Simulation summary

Calculations on Cu diffusion along the coincident-site Ru(0001)/TiN(111) heterointerface (N-terminated TiN) (16:13 supercell match, relative rotation 13.9°, with the strain (0.3% and 0.3%) applied to TiN) with RPBE (remark: the same calculation in r2SCAN missed its lab check; an idealized interface; not relaxed in its magnetic state) yield an Arrhenius activation energy for diffusion along [2-1-10], including any point-defect formation term of 2.84 eV, an Arrhenius activation energy for diffusion along [01-10], including any point-defect formation term of 2.84 eV, an activation energy in the easiest direction minus the bulk value of -1.59 eV and a segregation-corrected activation energy difference, Q_gb + E_seg − Q_bulk (easiest direction) of -2.34 eV.
With GGA-PBEsol, we obtain for Zr migration in bulk fcc Rh (remark: the same calculation in r2SCAN missed its lab check) a Q (formation + migration) of 3.80 eV.
With RPBE, we obtain for Ta diffusion along the Σ3(111)[1-10] symmetric tilt GB in fcc Cu (remark: the same calculation in r2SCAN missed its lab check) an Arrhenius activation energy for diffusion along [1-10], including any point-defect formation term of 1.71 eV, an Arrhenius activation energy for diffusion along [11-2], including any point-defect formation term of 1.71 eV, an activation energy in the easiest direction minus the bulk value of -0.05 eV and a segregation-corrected activation energy difference, Q_gb + E_seg − Q_bulk (easiest direction) of -0.07 eV.
With GGA-PBEsol, we obtain for Au diffusion along the coincidence-site-lattice interface between Cu(111) and N-terminated WC-structured TaN(0001) (4:3 supercell match, relative rotation 30°, with the strain (-0.6% and -0.6%) applied to TaN) (remark: the same calculation in r2SCAN missed its lab check; an idealized interface) an Arrhenius activation energy for diffusion along [-101], including any point-defect formation term of 1.86 eV, an Arrhenius activation energy for diffusion along [1-21], including any point-defect formation term of 1.86 eV, an activation energy in the easiest direction minus the bulk value of -0.07 eV and a segregation-corrected activation energy difference, Q_gb + E_seg − Q_bulk (easiest direction) of -0.11 eV.
Calculations on H diffusion along the Σ9 (114)[1-10] STGB in fcc Ir with RPBE (remark: the same calculation in r2SCAN missed its lab check) yield an Arrhenius activation energy for diffusion along [1-10], including any point-defect formation term of 0.11 eV, an Arrhenius activation energy for diffusion along [22-1], including any point-defect formation term of 0.96 eV, an activation energy in the easiest direction minus the bulk value of -0.20 eV and a segregation-corrected activation energy difference, Q_gb + E_seg − Q_bulk (easiest direction) of -0.91 eV.
With rev-vdW-DF2, we obtain for S diffusion along the coincidence interface of Cu(111) with two sheets of graphene (12:13 surface unit cell match, twist angle 16.1°, graphene strain -1.5% and -1.5%) (remark: the same calculation in r2SCAN missed its lab check; an idealized interface) an Arrhenius activation energy for diffusion along [-101], including any point-defect formation term of 0.78 eV, an Arrhenius activation energy for diffusion along [1-21], including any point-defect formation term of 0.78 eV, an activation energy in the easiest direction minus the bulk value of -0.66 eV and a segregation-corrected activation energy difference, Q_gb + E_seg − Q_bulk (easiest direction) of -1.92 eV.
Calculations on F diffusion along the coincidence interface of Rh(111) with bcc Ta(110) (6:5 coincidence cell, rotation angle 19.5°, Ta strained by -0.4% and -2.4%) with GGA-PBEsol (remark: the same calculation in r2SCAN missed its lab check; an idealized interface; the defect probably lies lower away from the interface) yield an Arrhenius activation energy for diffusion along [-101], including any point-defect formation term of 0.51 eV.
Calculations on Si diffusion along the Σ19 (116)[1-10] symmetric tilt grain boundary in bcc Mo with RPBE (remark: the same calculation in r2SCAN missed its lab check; may depend on the cell's width) yield an Arrhenius activation energy for diffusion along [33-1], including any point-defect formation term of 3.64 eV, an activation energy in the easiest direction minus the bulk value of -2.40 eV and a segregation-corrected activation energy difference, Q_gb + E_seg − Q_bulk (easiest direction) of -3.88 eV.